First-principles data

| Formula | Symmetry | System | Functional | Remark | Mean electron mass [m_e] |
|---|---|---|---|---|---|
| Ta3SbO10 | Pm | +2.25% strain applied along the [010] axis | PBE | - | 0.63 |
| TiGeO4 | Pmmm | -2% strain applied along the [100] axis | PBE | - | 0.51 |
| ordered Sc0.75Al0.25N | R-3m | -1.5% strain applied along the [11-20] axis | LAK | doubtful | 0.34 |
| Sr2HfTiO6 | I4/m | on the lattice of Sr2HfZrO6 | PBE | doubtful | 0.84 |
| Cd7SeSTe5 | Cm | - | WC | - | 0.06 |
| spinel Rh2MgO4 | - | uniaxial [001] strain of -3%, laterally clamped | PBEsol | doubtful | 0.56 |
| SnZnO2 | Imma | - | PBE | - | 0.31 |
| 2H-MoTe2 | P63/mmc | at 1 GPa | LDA (VWN) | - | 0.46 |
| Cd3Mg3S5Se | P3m1 | - | r2SCAN | - | 0.22 |
| LaGeNO2 | I212121 | - | SCAN | - | 0.35 |
| SrBi2Ta2O9 (strontium bismuth tantalum oxide) | I4/mmm | - | AM05 | - | 0.44 |
| In6P5As | P3m1 | - | PBE | doubtful: the gap is so narrow that the bands may be inverted | 0.03 |